formula & space group & functional & result \\
\hline
La4HfAs5 & #79 & r²SCAN+rVV10 & states at Fermi level with spin-orbit coupling 0.23 per eV per atom \\
NaY(CN2)2 & #60 & r2SCAN meta-GGA & electron mass (along a) 0.91 m_e; electron mass (along c) 2.9 m_e; electron mass (along b) 3.1 m_e \\